At the r²SCAN+D3(BJ) level, Ga4AlP5 [Imm2] shows a computed smallest direct gap of 1.965 eV.
At the PBEsol level, a Rb2PdC2(11-20) slab [P-3m1] (10.7 Å film) shows a surface energy of 0.31 J/m2.
At the LDA level, a neutral O vacancy (next to 2 Si) in TiSi2O6 [C222] (36-atom cell, from the pure elements) (remark: doubtful: it includes the strain energy of another functional's geometry) shows a formation energy of 6.16 eV.
According to PET-OMAD-S (machine-learned potential), Pb4S2SeTe [R3m] has a bulk modulus of 49 GPa.